First-principles data

L12 scandium trialuminide (+1.6% biaxial strain parallel to (111)) was studied in PET-OMat-S (machine-learned potential), where its E(ε) − E(0) equals 4.454 meV atom⁻¹ and its avg. in-plane stress (+ = tension) equals 2.546 GPa.